With r2SCAN meta-GGA, we obtain for GaAl3N4 [P-43m] (-0.75% biaxial strain in the (001) plane) a mass density of 4.056 g/cm³, a nearest-neighbor distance averaged over all atoms of 1.894 Å, a d_min(Al–first shell) of 1.887 Å, a longest Al–neighbour distance in the first coordination sphere of 1.887 Å and a (001) out-of-plane strain of 0.794 %. Calculations on infinite-layer LaNiO2 ((100)-plane biaxial strain: -2%) with MN15-L yield a mean density of states in a window of roughly ±0.2 eV centred on E_F of 0.148 states/eV per atom, a spin polarisation near the Fermi level of -30.54 % and a largest atomic spin magnetic moment of 1.083 μB. With MACE-MPA-0 (machine-learned potential), we obtain for tetragonal CaMgCu [P4/nmm] (remark: without LO-TO splitting) a highest optical phonon frequency at Γ of 255 cm⁻¹. Calculations on rhombohedral Sr2AuP [R3m] with DFT (PBEsol) yield a volume of 30.4 Å^3/atom. With DFT (PBEsol), we obtain for tetragonal CaAl2Se4 [I-42m] an E_form of -1.07 eV/atom. Calculations on trigonal Si5C [P3m1] with LAK yield an E_form of 0.29 eV/atom. Calculations on trigonal In3AlAs4 [P3m1] ((0001)-plane biaxial strain: +0.75%) with HSE06 hybrid DFT (remark: without LO-TO splitting) yield a highest optical phonon frequency at Γ of 354 cm⁻¹. With r2SCAN+D3(BJ)-ATM, we obtain for RbBrF6 [R-3m] a low-frequency dielectric constant of 6.4. Calculations on rhombohedral Cd2STe [R3m] with LC-ωPBE yield a calculated E_g of 5.36 eV. Calculations on orthorhombic LaBrI2 [Cmcm] ((010)-plane biaxial strain: +1.5%) with HSE06+D3 yield a unit-cell edge length a of 4.410 Å, a b of 14.03 Å, a lattice parameter c of 10.09 Å, a mass density of 5.028 g/cm³, a nearest-neighbor distance averaged over all atoms of 3.136 Å and a d_min(I–first shell) of 3.316 Å. Calculations on monoclinic BaCaN4 [C2] with DFT (PBEsol) yield a mean density of states in a window of roughly ±0.4 eV centred on E_F of 0.458 states/eV per atom and a highest phonon frequency at q = 0 for the cell used in the calculation of 1599 cm⁻¹. Calculations on trigonal SrMg2AsP [P3m1] ((1,1) superlattice) with DFT (PBEsol) yield an average high-frequency dielectric constant of 8.484, a Tr(κ_L)/3 at 300 K of 6.116 W/(m K), a lattice contribution to the thermal conductivity normal to the c axis at 300 K of 6.586 W/(m K), a c-axis lattice thermal conductivity at 300 K of 5.176 W/(m K), an isotopically pure lattice thermal conductivity κ_pure at 300 K, averaged over x, y and z of 6.181 W/(m K) and a directionally averaged long-wavelength refractive index of 2.913. With DFT (PBEsol), we obtain for SnSi4C [Imm2] (at 4 GPa) a calculated E_g of 0.00 eV. Calculations on cubic Ag2LiGaF6 [Fm-3m] with rev-vdW-DF2 yield a CBM effective mass of 0.45 m0. With DFT-LDA, we obtain for monoclinic PdPt2TeS5 [Cm] a volume of 18.2 Å^3/atom. Calculations on rhombohedral Pb2CdSnTe4 [R-3m] with DFT-LDA yield a lowest zone-center optical phonon frequency (negative if imaginary) of 41.84 cm⁻¹. Calculations on tetragonal Hg2GeSiBi4 [I-4] with r2SCAN+SOC yield a volume of 34.9 Å^3/atom. With HSE06 hybrid DFT, we obtain for tetragonal TiV5Sb2 [P-4m2] (remark: without LO-TO splitting) a highest optical phonon frequency at Γ of 350 cm⁻¹. With DFT (PBEsol), we obtain for CoSn2 [I4/mcm] (+3% uniaxial strain along [110], other dimensions held) a calculated E_g of 0.00 eV. With r2SCAN meta-GGA, we obtain for monoclinic GaY2BP4 [Pm] an average nearest-neighbor distance at the 4-coordinate Y site of 2.819 Å. With r2SCAN meta-GGA, we obtain for hexagonal CSi3 [P-6m2] ((0001)-plane biaxial strain: +2.25%) a mean density of states in a window of roughly ±0.2 eV centred on E_F of 0.109 states/eV per atom, an energy difference ΔE with respect to the unstrained lattice of 12.11 meV atom⁻¹ and a ⟨σ_∥⟩ (tension positive) of 5.733 GPa. With LDA (VWN), we obtain for RuIr3 [P4/mmm] (on the lattice of FeIr3) a mean density of states in a window of roughly ±0.4 eV centred on E_F of 0.862 states/eV per atom. With HSE06 hybrid DFT, we obtain for tetragonal MgAg2SiSe4 [I-4] a θ_D^el of 207.8 K. With rVV10, we obtain for monoclinic LiHgBr3 [C2/m] a CBM effective mass of 0.33 m0. With r2SCAN meta-GGA, we obtain for monoclinic SbNO [Cc] an average nearest-neighbor distance at the 4-coordinate Sb site of 1.940 Å. With r2SCAN meta-GGA, we obtain for ZnPbP2 [I-42d] (+3% biaxial strain in the (001) plane) a (001) out-of-plane strain of -2.946 %. With WC, we obtain for tetragonal Sr2Cd2SiGe [P4mm] (lattice parameters set to Sr2Mg2SiGe values) a mean density of states in a window of roughly ±0.2 eV centred on E_F of 0.213 states/eV per atom. With LAK, we obtain for Ta2GaC [R-3m] a mean density of states in a window of roughly ±0.2 eV centred on E_F of 0.500 states/eV per atom, a mean carrier speed at the Fermi energy of 4.973 10⁵ m/s and a relative energy E_rel (reference: R3m structure) of 120.8 meV atom⁻¹. Calculations on caesium silver bismuth chloride double perovskite [Fm-3m] with DFT (PBEsol) yield a low-frequency dielectric constant of 13.1. Calculations on tetragonal Rb4SSe [P4/mmm] ((001)-plane biaxial strain: -1%) with GAM yield a lowest zone-center optical phonon frequency (negative if imaginary) of 52.54 cm⁻¹, an average high-frequency dielectric constant of 3.277, a directionally averaged long-wavelength refractive index of 1.810 and a birefringence (n_e − n_o) of 0.002. Calculations on tetragonal HfPS [P4/nmm] with DFT (PBEsol) yield an E_form of -1.28 eV/atom. With HSE06 hybrid DFT, we obtain for tetragonal LaZnN [P42/mmc] (lattice parameters set to LaNiN values) a mean density of states in a window of roughly ±0.2 eV centred on E_F of 0.527 states/eV per atom.